With r²SCAN molecular dynamics, we obtain for one impact of a neutral 15 eV He atom on bare W(100) (incident along the normal, on a line that passes 0.42 Å from W at the top and 1.76 Å from W 1.5 Å below the top, slab at 0 K, depths below the host's highest atom, negative above it) (remark: one trajectory, not a mean) a PE gain (t = 0.5 fs) of 0.02 eV, a PE gain (t = 2.9 fs) of 0.10 eV, a PE gain (t = 5.3 fs) of 0.25 eV, a PE gain (t = 7.8 fs) of 1.48 eV, a PE gain (t = 10.5 fs) of 13.16 eV and a PE gain (t = 11.9 fs) of 8.04 eV.

With r²SCAN molecular dynamics, we obtain for the recoil ejection of O from the surface of pristine (-111) facet of m-HfO2 (single recoil event of 10.97 eV, outermost O knocked outward at 0° to the surface normal, 2 O-Hf bonds to the substrate, 1.31 nm² supercell at 0 K) a PE gain (t = 4.82 fs) of 1.89 eV, a PE gain (t = 10.41 fs) of 4.93 eV, a PE gain (t = 16.16 fs) of 6.87 eV, a PE gain (t = 24.59 fs) of 7.99 eV, a PE gain (t = 34.21 fs) of 8.56 eV and a PE gain (t = 44.91 fs) of 8.92 eV.

Calculations on one impact of a neutral 14.3 eV Xe atom on clean Pt(111) (polar angle of incidence 45°, impact parameters of 1.40 Å and 1.12 Å with respect to two first-layer Pt atoms, surface temperature 0 K, depth counted downward from the top host atom) with r²SCAN molecular dynamics (remark: one trajectory, not a mean) yield a PE gain (t = 89.9 fs) of 5.02 eV, a PE gain (t = 93.6 fs) of 5.41 eV, a PE gain (t = 130.5 fs) of 4.16 eV, a PE gain (t = 171.8 fs) of 3.70 eV, a PE gain (t = 232.2 fs) of 4.56 eV and a PE gain (t = 272.6 fs) of 3.96 eV.

With r²SCAN molecular dynamics, we obtain for the recoil ejection of SiF3 from the surface of surface formed when 13.5 F atoms per nm² are added to clean Si(100) with p(2×2) dimer buckling (COM kick to SiF3 along the outward normal, E_recoil = 4.865 eV, 1 Si-Si bond to slab, group's Si at depth 1.24 Å from topmost atom, A_cell = 1.18 nm², T = 0 K, one run) a PE gain (t = 16.03 fs) of 0.65 eV, a PE gain (t = 35.89 fs) of 1.61 eV, a PE gain (t = 55.22 fs) of 2.42 eV, a PE gain (t = 84.64 fs) of 3.39 eV, a PE gain (t = 130.41 fs) of 3.78 eV and a PE gain (t = 195.79 fs) of 3.73 eV.